Task: estimate the HSE06 on r²SCAN geometries result for an In atom (bonded to 6 O; 3.50 Å from the defect) at an O vacancy holding two H (charge 0; as two H on metals; the missing O was bonded to 1 In and 2 Ga; nearest metals Ga at 2.0 Å, Ga at 2.1 Å, In at 2.4 Å, In at 2.9 Å and Ga at 3.6 Å) in amorphous indium gallium oxide with an atomic In:Ga ratio of 2:1 (remark: such values missed their lab check, which had only other elements; a learned potential made the glass).
Answer: C_Q(¹¹⁵In) -240 MHz

Q: What does r2SCAN give for an In atom (bonded to 6 O at 2.07 to 2.41 Å) in amorphous indium gallium oxide with an atomic In:Ga ratio of 3:1 (quenched sample no. 8, free of defects) (remark: such values missed their lab check, which had only other elements; a learned potential made the glass; the sign means little, as η is near 1)?
A: The C_Q(¹¹⁵In) is 144 MHz and the asymmetry parameter η of the electric field gradient tensor is 0.98.

Task: estimate the r2SCAN result for an In atom (bonded to 5 O at 2.06 to 2.43 Å) in amorphous multicomponent oxide with In, Ga and Zn cations in a mole ratio of 5:1:6 (quenched sample no. 7, free of defects) (remark: such values missed their lab check, which had only other elements; a learned potential made the glass).
Answer: C_Q(¹¹⁵In) 77 MHz and asymmetry parameter η of the electric field gradient tensor 0.83

Task: estimate the HSE06 on r²SCAN geometries result for an In atom (bonded to 5 O; 3.24 Å from the defect) at an O vacancy (charge +2; the missing O was bonded to 1 In and 2 Ga; nearest metals Ga at 2.1 Å, Ga at 2.3 Å, In at 3.2 Å, In at 3.4 Å and Ga at 3.5 Å) in amorphous multicomponent oxide with In, Ga and Zn cations in a mole ratio of 1:2:1 (remark: such values missed their lab check, which had only other elements; a learned potential made the glass; the structure isn't a minimum in HSE06; includes a lasting rearrangement of the glass).
Answer: C_Q(¹¹⁵In) 344 MHz

Q: What does HSE06 on r²SCAN geometries give for an In atom (bonded to 6 O; 3.59 Å from the defect) at interstitial H (charge -1; as H on metal; nearest metals In at 1.8 Å, In at 2.1 Å, Zn at 3.0 Å, In at 3.1 Å and In at 3.4 Å) in amorphous In-Ga-Zn oxide (In:Ga:Zn = 4:1:1) (remark: such values missed their lab check, which had only other elements; a learned potential made the glass; usually not the lowest form at this charge)?
A: The C_Q(¹¹⁵In) is -212 MHz.

Q: What does HSE06 on r²SCAN geometries give for an In atom (bonded to 6 O; 3.86 Å from the defect) at interstitial H (charge -1; as a hydroxyl; nearest metals In at 2.4 Å, In at 2.5 Å, In at 2.6 Å, Zn at 2.6 Å and In at 2.9 Å) in amorphous indium zinc oxide with an atomic In:Zn ratio of 2:1 (remark: such values missed their lab check, which had only other elements; a learned potential made the glass; the structure isn't a minimum in HSE06; it may ionize in a larger cell; metals trap two of the electrons, and in HSE06 such forms are almost never as stable as charge +1; includes a lasting rearrangement of the glass)?
A: The C_Q(¹¹⁵In) is -293 MHz.

Task: estimate the HSE06 on r²SCAN geometries result for an In atom (bonded to 5 O at 2.09 to 2.19 Å) in amorphous indium gallium oxide with an atomic In:Ga ratio of 1:2 (quenched sample no. 8, free of defects) (remark: such values missed their lab check, which had only other elements; a learned potential made the glass).
Answer: C_Q(¹¹⁵In) 67 MHz

Q: What does LAK on r²SCAN geometries give for an In atom (bonded to 6 O; 3.77 Å from the defect) at an O vacancy with one H 4.4 Å away (charge +1; as H on metal; the missing O was bonded to 2 Ga and 1 Zn; the metals nearest to the vacant site are Ga at 1.8 Å, Ga at 2.0 Å, Zn at 2.7 Å, Zn at 2.9 Å and Zn at 3.2 Å) in a-InGaZnO4 model prepared by cooling at 3 K/ps (remark: such values missed their lab check, which had only other elements; a learned potential made the glass)?
A: The C_Q(¹¹⁵In) is -198 MHz.

Task: estimate the r2SCAN result for an In atom (bonded to 6 O and 1 H; to 6 O without the defect; 2.07 Å from the defect) at an O vacancy holding two H (charge 0; as two H on metals; the missing O was bonded to 1 In and 2 Zn; nearest metals Zn at 2.0 Å, In at 2.0 Å, Zn at 2.3 Å, In at 3.2 Å and Ga at 3.5 Å) in amorphous multicomponent oxide with In, Ga and Zn cations in a mole ratio of 3:1:2 (remark: such values missed their lab check, which had only other elements; a learned potential made the glass).
Answer: C_Q(¹¹⁵In) -280 MHz and asymmetry parameter η of the electric field gradient tensor 0.64

Task: estimate the r2SCAN result for an In atom (bonded to 5 O; 3.60 Å from the defect) at an O vacancy holding one H (charge -1; as H on metal; the missing O was bonded to 1 In and 3 Ga; nearest metals In at 1.5 Å, Ga at 1.7 Å, Ga at 2.1 Å, Ga at 2.7 Å and Ga at 3.0 Å) in amorphous indium gallium oxide with an atomic In:Ga ratio of 1:1 (remark: such values missed their lab check, which had only other elements; a learned potential made the glass; metals trap two of the electrons, and in HSE06 such forms are almost never as stable as charge +1; includes a lasting rearrangement of the glass).
Answer: C_Q(¹¹⁵In) 350 MHz and asymmetry parameter η of the electric field gradient tensor 0.30

Task: estimate the LAK on r²SCAN geometries result for an In atom (bonded to 6 O; 3.50 Å from the defect) at an O vacancy (charge 0; the missing O was bonded to 1 In and 2 Ga; nearest metals In at 1.4 Å, Ga at 1.8 Å, Ga at 2.3 Å, In at 3.5 Å and In at 3.5 Å) in amorphous In-Ga-Zn oxide (In:Ga:Zn = 3:1:1) (remark: such values missed their lab check, which had only other elements; a learned potential made the glass; it may ionize in a larger cell).
Answer: C_Q(¹¹⁵In) -240 MHz

Task: estimate the HSE06 on r²SCAN geometries result for an In atom (bonded to 6 O at 2.10 to 2.48 Å) in amorphous multicomponent oxide with In, Ga and Zn cations in a mole ratio of 1:1:4 (quenched sample no. 6, free of defects) (remark: such values missed their lab check, which had only other elements; a learned potential made the glass).
Answer: C_Q(¹¹⁵In) 377 MHz

Task: estimate the HSE06 on r²SCAN geometries result for an In atom (bonded to 5 O; 3.10 Å from the defect) at interstitial H (charge -1; as H on metal; nearest metals In at 1.7 Å, Zn at 2.2 Å, Ga at 3.0 Å, In at 3.1 Å and In at 3.5 Å) in amorphous multicomponent oxide with In, Ga and Zn cations in a mole ratio of 10:1:1 (remark: such values missed their lab check, which had only other elements; a learned potential made the glass; usually not the lowest form at this charge; includes a lasting rearrangement of the glass).
Answer: C_Q(¹¹⁵In) 219 MHz

Task: estimate the HSE06 on r²SCAN geometries result for an In atom (bonded to 4 O and 1 H; to 5 O without the defect; 1.88 Å from the defect) at interstitial H (charge -1; as H on metal; nearest metals Zn at 1.7 Å, In at 1.9 Å, Zn at 2.9 Å, Zn at 3.4 Å and Ga at 3.5 Å) in amorphous multicomponent oxide with In, Ga and Zn cations in a mole ratio of 2:1:3 (remark: such values missed their lab check, which had only other elements; a learned potential made the glass; usually not the lowest form at this charge; includes a lasting rearrangement of the glass).
Answer: C_Q(¹¹⁵In) 234 MHz

Q: What does HSE06 on r²SCAN geometries give for an In atom (bonded to 5 O; 3.44 Å from the defect) at an O vacancy (charge +2; the missing O was bonded to 3 In; nearest metals In at 2.5 Å, In at 2.6 Å, In at 2.6 Å, In at 3.4 Å and In at 3.4 Å) in amorphous In-Zn oxide (In:Zn = 5:1) (remark: such values missed their lab check, which had only other elements; a learned potential made the glass)?
A: The C_Q(¹¹⁵In) is -306 MHz.

Q: What does HSE06 on r²SCAN geometries give for an In atom (bonded to 6 O; 3.27 Å from the defect) at an O vacancy with one H 2.6 Å away (charge -1; as H on metal; the missing O was bonded to 3 In; the metals nearest to the vacant site are In at 1.5 Å, In at 2.0 Å, In at 2.3 Å, Ga at 3.1 Å and Zn at 3.2 Å) in amorphous multicomponent oxide with In, Ga and Zn cations in a mole ratio of 2:3:1 (remark: such values missed their lab check, which had only other elements; a learned potential made the glass; metals trap two of the electrons, and in HSE06 such forms are almost never as stable as charge +1; the sign means little, as η is near 1)?
A: The C_Q(¹¹⁵In) is 157 MHz.

Task: estimate the r2SCAN result for an In atom (with a share of the trapped electrons; neighbours O at 2.09, 2.11 and 2.25 Å; nearest metal Zn at 2.56 Å; 2.18 Å from the defect) at an O vacancy holding one H (charge -1; as H on metal; the missing O was bonded to 2 In, 1 Ga and 1 Zn; nearest metals Ga at 2.1 Å, In at 2.2 Å, Zn at 2.2 Å, In at 2.4 Å and Zn at 3.2 Å) in amorphous multicomponent oxide with In, Ga and Zn cations in a mole ratio of 1:3:2 (remark: such values missed their lab check, which had only other elements; a learned potential made the glass; it may ionize in a larger cell; metals trap two of the electrons, and in HSE06 such forms are almost never as stable as charge +1).
Answer: C_Q(¹¹⁵In) -350 MHz and asymmetry parameter η of the electric field gradient tensor 0.76

Task: estimate the HSE06 on r²SCAN geometries result for an In atom (with a share of the trapped electrons; neighbours O at 2.12, 2.17, 2.25 and 2.30 Å; nearest metal In at 2.85 Å; 4.11 Å from the defect) at interstitial H (charge -1; as a hydroxyl; nearest metals Zn at 2.5 Å, In at 2.5 Å, Zn at 2.6 Å, In at 2.7 Å and Zn at 2.7 Å) in amorphous indium zinc oxide with an atomic In:Zn ratio of 1:3 (remark: such values missed their lab check, which had only other elements; a learned potential made the glass; it may ionize in a larger cell; metals trap two of the electrons, and in HSE06 such forms are almost never as stable as charge +1; the sign means little, as η is near 1).
Answer: C_Q(¹¹⁵In) 259 MHz and asymmetry parameter η of the electric field gradient tensor 0.85

Task: estimate the HSE06 on r²SCAN geometries result for an In atom (bonded to 5 O and 1 H; to 5 O without the defect; 2.08 Å from the defect) at interstitial H (charge -1; as H on metal; nearest metals In at 1.8 Å, In at 2.1 Å, In at 2.8 Å, Ga at 3.1 Å and In at 3.2 Å) in amorphous multicomponent oxide with In, Ga and Zn cations in a mole ratio of 2:1:1 (remark: such values missed their lab check, which had only other elements; a learned potential made the glass; usually not the lowest form at this charge).
Answer: C_Q(¹¹⁵In) -138 MHz

Q: What does HSE06 on r²SCAN geometries give for an In atom (bonded to 5 O; 3.83 Å from the defect) at an O vacancy (charge +2; the missing O was bonded to 1 Ga and 3 Zn; nearest metals Zn at 1.7 Å, Zn at 2.4 Å, Ga at 2.4 Å, Zn at 3.0 Å and Ga at 3.3 Å) in amorphous multicomponent oxide with In, Ga and Zn cations in a mole ratio of 1:1:2 (remark: such values missed their lab check, which had only other elements; a learned potential made the glass; includes a lasting rearrangement of the glass)?
A: The C_Q(¹¹⁵In) is 326 MHz.

Task: estimate the LAK on r²SCAN geometries result for an In atom (neighbours O at 2.04, 2.14, 2.18, 2.21 and 2.45 Å; H at 1.87 Å; nearest metal In at 3.27 Å; 1.87 Å from the defect) at an O vacancy holding one H (charge -1; as H on metal; the missing O was bonded to 3 In; nearest metals In at 1.7 Å, In at 1.9 Å, In at 2.2 Å, In at 3.3 Å and In at 3.7 Å) in amorphous form of In2O3 (remark: such values missed their lab check, which had only other elements; a learned potential made the glass; the structure isn't a minimum in HSE06; it may ionize in a larger cell; metals trap two of the electrons, and in HSE06 such forms are almost never as stable as charge +1).
Answer: C_Q(¹¹⁵In) 299 MHz and asymmetry parameter η of the electric field gradient tensor 0.75